First-principles data

Pt₄S₈SeSn₄Te₇ (P3m1) by DFT (LDA) (remark: doubtful: it includes the strain energy of another functional's geometry) → energy of mixing from SnPtS2Se2 and SnPtS2Te2 in the P3m1 structure 14.93 meV/atom